Relaxed structures from a DFT study of NiCp2 adsorbed on Ru(0001), with a quarter layer of O in hcp hollows (2×2)

They can include metastable forms and reference structures, such as a clean host or a free molecule. Learned potentials proposed many of the starting structures, and made any amorphous part.

A slab (C10H10NiO4Ru64), relaxed in r2SCAN+rVV10 with the first 32 atoms held:
89
Lattice="10.788 0 0 -5.394 9.3427 0 0 0 28" pbc="T T F"
Ru 0 1.557 5
Ru 2.697 1.557 5
Ru 5.394 1.557 5
Ru 8.091 1.557 5
Ru -1.349 3.893 5
Ru 1.349 3.893 5
Ru 4.045 3.893 5
Ru 6.743 3.893 5
Ru -2.697 6.229 5
Ru 0 6.229 5
Ru 2.697 6.229 5
Ru 5.394 6.229 5
Ru -4.045 8.564 5
Ru -1.349 8.564 5
Ru 1.349 8.564 5
Ru 4.045 8.564 5
Ru 1.349 0.779 7.126
Ru 4.045 0.779 7.126
Ru 6.743 0.779 7.126
Ru 9.44 0.779 7.126
Ru 0 3.114 7.126
Ru 2.697 3.114 7.126
Ru 5.394 3.114 7.126
Ru 8.091 3.114 7.126
Ru -1.349 5.45 7.126
Ru 1.349 5.45 7.126
Ru 4.045 5.45 7.126
Ru 6.743 5.45 7.126
Ru -2.697 7.786 7.126
Ru 0 7.786 7.126
Ru 2.697 7.786 7.126
Ru 5.394 7.786 7.126
Ru 5.401 1.542 9.21
Ru 0.006 1.555 9.209
Ru -2.687 6.228 9.203
Ru 2.698 6.226 9.204
Ru 2.699 1.547 9.276
Ru 8.091 1.541 9.263
Ru -1.342 3.9 9.268
Ru 1.342 3.912 9.275
Ru 4.061 3.906 9.276
Ru 6.729 3.901 9.276
Ru 0.016 6.211 9.272
Ru 5.403 6.204 9.287
Ru -4.024 8.571 9.267
Ru -1.371 8.576 9.261
Ru 1.373 8.577 9.264
Ru 4.031 8.575 9.259
Ru 1.425 0.714 11.341
Ru 3.964 0.72 11.339
Ru 9.368 0.729 11.335
Ru 2.682 3.109 11.349
Ru 8.091 3.129 11.343
Ru -0.008 3.193 11.322
Ru -1.255 5.418 11.328
Ru 0.003 7.792 11.266
Ru 5.393 7.784 11.28
Ru -2.696 7.879 11.343
Ru 2.709 7.891 11.333
Ru 6.824 0.723 11.35
Ru 5.391 3.172 11.356
Ru 1.275 5.42 11.38
Ru 4.139 5.407 11.384
Ru 6.658 5.406 11.406
O -0.003 1.546 12.48
O 5.378 1.49 12.479
O -2.627 6.28 12.482
O 2.715 6.311 12.471
Ni 5.315 4.455 13.424
C 2.469 2.949 13.617
C 8.233 3.375 13.563
H -1.527 3.74 13.588
H 2.138 1.914 13.656
H 0.481 3.978 13.841
H 8.594 1.189 13.959
C 1.551 4.003 13.994
C 7.997 2.07 14.158
C 7.258 4.28 14.23
C 3.727 3.276 14.278
H 7.447 5.341 14.338
H 4.447 2.505 14.501
C 2.227 4.961 14.727
C 3.556 4.516 14.932
C 6.947 2.138 15.037
C 6.525 3.501 15.136
H 1.818 5.895 15.085
H 6.524 1.311 15.589
H 4.252 5.007 15.602
H 5.9 3.875 15.934

A slab (C10H10NiO4Ru64, net moment 1.1 μB), relaxed in r2SCAN+rVV10 with the first 32 atoms held:
89
Lattice="10.788 0 0 -5.394 9.3427 0 0 0 28" pbc="T T F"
Ru 0 1.557 5
Ru 2.697 1.557 5
Ru 5.394 1.557 5
Ru 8.091 1.557 5
Ru -1.349 3.893 5
Ru 1.349 3.893 5
Ru 4.045 3.893 5
Ru 6.743 3.893 5
Ru -2.697 6.229 5
Ru 0 6.229 5
Ru 2.697 6.229 5
Ru 5.394 6.229 5
Ru -4.045 8.564 5
Ru -1.349 8.564 5
Ru 1.349 8.564 5
Ru 4.045 8.564 5
Ru 1.349 0.779 7.126
Ru 4.045 0.779 7.126
Ru 6.743 0.779 7.126
Ru 9.44 0.779 7.126
Ru 0 3.114 7.126
Ru 2.697 3.114 7.126
Ru 5.394 3.114 7.126
Ru 8.091 3.114 7.126
Ru -1.349 5.45 7.126
Ru 1.349 5.45 7.126
Ru 4.045 5.45 7.126
Ru 6.743 5.45 7.126
Ru -2.697 7.786 7.126
Ru 0 7.786 7.126
Ru 2.697 7.786 7.126
Ru 5.394 7.786 7.126
Ru 5.4 1.548 9.214
Ru 0.004 1.551 9.23
Ru -2.688 6.23 9.213
Ru 2.703 6.225 9.213
Ru 2.697 1.531 9.284
Ru 8.095 1.531 9.266
Ru -1.326 3.906 9.263
Ru 1.33 3.9 9.261
Ru 4.069 3.898 9.27
Ru 6.724 3.904 9.264
Ru -0.001 6.198 9.264
Ru 5.399 6.211 9.268
Ru -4.027 8.571 9.266
Ru -1.368 8.579 9.263
Ru 1.373 8.573 9.262
Ru 4.034 8.574 9.264
Ru 6.834 0.724 11.348
Ru 2.695 3.104 11.324
Ru 8.095 3.114 11.265
Ru -0.017 3.217 11.342
Ru 5.416 3.2 11.344
Ru 1.261 5.408 11.335
Ru 4.139 5.402 11.336
Ru 6.677 5.399 11.349
Ru 0.002 7.782 11.262
Ru 5.395 7.805 11.322
Ru -2.677 7.86 11.343
Ru 2.68 7.86 11.343
Ru 1.44 0.725 11.393
Ru 3.99 0.718 11.351
Ru 9.348 0.742 11.368
Ru -1.266 5.404 11.363
O -0.007 1.598 12.548
O 5.429 1.551 12.486
O -2.696 6.224 12.504
O 2.694 6.179 12.472
H 3.332 3.799 13.114
C 5.337 7.87 13.54
H 5.494 6.784 13.566
C 2.732 3.16 13.797
H 3.085 7.941 13.779
Ni 1.366 1.445 13.951
C 4.05 8.35 14.043
H 0.912 4.4 14.184
H 4.254 1.596 14.33
C -4.448 8.599 14.337
H -3.426 8.258 14.438
C 1.585 3.622 14.515
C 3.341 2.111 14.582
C 4.241 9.297 15.01
C 0.255 0.07 15.252
H 8.863 0.492 15.542
C 2.569 1.945 15.734
C 1.468 2.864 15.685
H 0.659 0.464 16.169
H 0.685 2.957 16.422
H 2.759 1.223 16.515

The free adsorbate (C10H10Ni, net moment 2 μB), relaxed in r2SCAN+rVV10:
21
C10H10Ni
Ni 0 0.001 0.001
C 1.816 0.46 1.091
C 1.808 -0.922 0.76
C 1.786 -1.034 -0.656
C 1.781 0.278 -1.2
C 1.8 1.202 -0.121
H 1.816 0.874 2.087
H 1.801 -1.741 1.462
H 1.76 -1.954 -1.218
H 1.751 0.529 -2.249
H 1.785 2.277 -0.206
C -1.793 -1.047 0.624
C -1.81 -0.891 -0.788
C -1.811 0.5 -1.077
C -1.794 1.204 0.157
C -1.783 0.248 1.208
H -1.773 -1.984 1.158
H -1.805 -1.689 -1.514
H -1.806 0.944 -2.06
H -1.775 2.277 0.275
H -1.755 0.467 2.264

A slab (C10H10NiO4Ru64), relaxed in rev-vdW-DF2 with the first 32 atoms held:
89
Lattice="10.8452 0 0 -5.4226 9.3922 0 0 0 28.1484" pbc="T T F"
Ru 0 1.565 5.027
Ru 2.711 1.565 5.027
Ru 5.423 1.565 5.027
Ru 8.134 1.565 5.027
Ru -1.356 3.914 5.027
Ru 1.356 3.914 5.027
Ru 4.066 3.914 5.027
Ru 6.779 3.914 5.027
Ru -2.711 6.262 5.027
Ru 0 6.262 5.027
Ru 2.711 6.262 5.027
Ru 5.423 6.262 5.027
Ru -4.066 8.609 5.027
Ru -1.356 8.609 5.027
Ru 1.356 8.609 5.027
Ru 4.066 8.609 5.027
Ru 1.356 0.783 7.164
Ru 4.066 0.783 7.164
Ru 6.779 0.783 7.164
Ru 9.49 0.783 7.164
Ru 0 3.131 7.164
Ru 2.711 3.131 7.164
Ru 5.423 3.131 7.164
Ru 8.134 3.131 7.164
Ru -1.356 5.479 7.164
Ru 1.356 5.479 7.164
Ru 4.066 5.479 7.164
Ru 6.779 5.479 7.164
Ru -2.711 7.827 7.164
Ru 0 7.827 7.164
Ru 2.711 7.827 7.164
Ru 5.423 7.827 7.164
Ru 0.006 1.563 9.258
Ru 2.713 1.557 9.323
Ru 5.428 1.553 9.261
Ru 8.133 1.551 9.31
Ru -1.35 3.921 9.314
Ru 1.35 3.932 9.322
Ru 4.082 3.925 9.324
Ru 6.765 3.921 9.324
Ru 0.015 6.246 9.318
Ru 5.431 6.239 9.334
Ru -2.703 6.261 9.254
Ru 2.713 6.259 9.256
Ru -4.047 8.616 9.315
Ru -1.376 8.621 9.308
Ru 1.378 8.622 9.311
Ru 4.054 8.619 9.307
Ru 0.004 7.833 11.329
Ru 5.422 7.825 11.342
Ru 1.43 0.72 11.401
Ru 3.988 0.725 11.399
Ru 6.859 0.728 11.409
Ru 9.423 0.735 11.393
Ru 2.695 3.129 11.413
Ru 8.133 3.143 11.405
Ru -0.011 3.204 11.377
Ru 5.419 3.186 11.418
Ru -1.263 5.447 11.388
Ru 4.161 5.437 11.444
Ru 1.284 5.451 11.44
Ru -2.711 7.919 11.403
Ru 2.723 7.931 11.393
Ru 6.698 5.437 11.463
O 5.408 1.497 12.547
O -2.64 6.313 12.548
O 2.732 6.344 12.537
O -0.002 1.555 12.55
Ni 5.351 4.492 13.507
C 8.263 3.361 13.63
H 2.124 1.981 13.727
C 2.48 3.017 13.679
H -1.537 3.704 13.659
H 0.501 4.088 13.911
H 8.587 1.16 14.04
C 1.579 4.089 14.068
C 8.006 2.06 14.238
C 3.75 3.314 14.349
C 7.307 4.293 14.3
H 7.526 5.357 14.405
H 4.452 2.517 14.58
C 2.273 5.027 14.82
C 3.598 4.552 15.025
C 6.966 2.157 15.136
C 6.57 3.533 15.229
H 1.875 5.966 15.198
H 6.538 1.338 15.712
H 4.293 5.012 15.729
H 5.968 3.93 16.044

A slab (C10H10NiO4Ru64), relaxed in vdW-DF2 with the first 32 atoms held:
89
Lattice="11.1785 0 0 -5.5893 9.6809 0 0 0 29.0136" pbc="T T F"
Ru 0 1.613 5.181
Ru 2.795 1.613 5.181
Ru 5.589 1.613 5.181
Ru 8.384 1.613 5.181
Ru -1.398 4.034 5.181
Ru 1.398 4.034 5.181
Ru 4.191 4.034 5.181
Ru 6.987 4.034 5.181
Ru -2.795 6.455 5.181
Ru 0 6.455 5.181
Ru 2.795 6.455 5.181
Ru 5.589 6.455 5.181
Ru -4.191 8.874 5.181
Ru -1.398 8.874 5.181
Ru 1.398 8.874 5.181
Ru 4.191 8.874 5.181
Ru 1.398 0.807 7.384
Ru 4.191 0.807 7.384
Ru 6.987 0.807 7.384
Ru 9.782 0.807 7.384
Ru 0 3.227 7.384
Ru 2.795 3.227 7.384
Ru 5.589 3.227 7.384
Ru 8.384 3.227 7.384
Ru -1.398 5.647 7.384
Ru 1.398 5.647 7.384
Ru 4.191 5.647 7.384
Ru 6.987 5.647 7.384
Ru -2.795 8.068 7.384
Ru 0 8.068 7.384
Ru 2.795 8.068 7.384
Ru 5.589 8.068 7.384
Ru 0.006 1.61 9.533
Ru 5.595 1.597 9.537
Ru -2.785 6.455 9.525
Ru 2.795 6.454 9.527
Ru 2.798 1.603 9.62
Ru 8.385 1.599 9.61
Ru -1.393 4.041 9.611
Ru 1.391 4.048 9.611
Ru 4.204 4.044 9.619
Ru 6.975 4.041 9.614
Ru 0.011 6.432 9.603
Ru 5.594 6.427 9.618
Ru -4.166 8.883 9.604
Ru -1.424 8.889 9.596
Ru 1.427 8.889 9.6
Ru 4.174 8.886 9.597
Ru 9.702 0.746 11.749
Ru -0.005 3.322 11.729
Ru -1.292 5.611 11.744
Ru 0.002 8.073 11.665
Ru 5.59 8.066 11.68
Ru 1.488 0.732 11.757
Ru 4.102 0.738 11.755
Ru 7.084 0.738 11.763
Ru 2.781 3.23 11.774
Ru 8.381 3.237 11.773
Ru 5.59 3.3 11.764
Ru 1.309 5.615 11.768
Ru 4.298 5.6 11.8
Ru 6.894 5.604 11.8
Ru -2.797 8.166 11.76
Ru 2.805 8.176 11.752
O 5.584 1.54 12.887
O 0.006 1.608 12.886
O -2.733 6.492 12.9
O 2.788 6.512 12.887
Ni 5.546 4.647 13.886
C 8.536 3.425 14.142
H -1.622 3.789 14.051
H 2.315 2.085 14.158
C 2.643 3.117 14.212
H 8.929 1.243 14.55
H 0.668 4.167 14.47
C 1.729 4.152 14.661
C 8.347 2.124 14.773
C 3.926 3.414 14.869
C 7.59 4.34 14.851
H 7.751 5.408 14.899
H 4.663 2.645 15.039
C 2.421 5.079 15.432
C 3.761 4.617 15.602
C 7.35 2.208 15.73
C 6.928 3.573 15.826
H 2.017 5.99 15.846
H 6.975 1.393 16.331
H 4.472 5.065 16.282
H 6.279 3.956 16.598
